With SevenNet-l3i5 (machine-learned potential), we obtain for Co₃Pt₃NiSn (Amm2, #38) a lowest optical phonon at the zone centre (negative if imaginary) of 68.88 cm⁻¹.